Computed values

Fe2Nb4O13 (C2/m); DFT-HSE06; calculated lowest direct bandgap: 4.00 eV; ρ: 4.58 g/cm^3; energy above the convex hull of competing phases: 45 meV per atom